Simulation summary

NpNaFr₂Cl₆ (space group Fm3̄m) was studied in r2SCAN+U, where its nearest neighbours (Np–Cl) equals 2.74 Å, its nearest neighbours (Na–Cl) equals 2.76 Å and its nearest neighbours (Fr–Cl) equals 3.89 Å.

Within DFT (r2SCAN), Al₇Ba₂Si (space group P4̄m2) is found to have a nearest neighbours (Al–Al) of 2.66 Å, a nearest neighbours (Al–Si) of 2.66 Å and a nearest neighbours (Ba–Al) of 3.52 Å.

CoMoNbTi (space group F4̄3m) was studied in DFT (r2SCAN), where its nearest neighbours (Nb–Mo) equals 2.69 Å, its nearest neighbours (Ti–Co) equals 2.69 Å and its nearest neighbours (Ti–Mo) equals 2.69 Å.

Within DFT (r2SCAN), K3Sc2RhO6 (space group C2/m) is found to have a nearest neighbours (Rh–O) of 2.13 Å, a nearest neighbours (Sc–O) of 2.13 Å and a nearest neighbours (K–O) of 2.65 Å.